AuInCr4Se8 [F-43m] by r2SCAN => maximum local spin moment 2.881 μ_B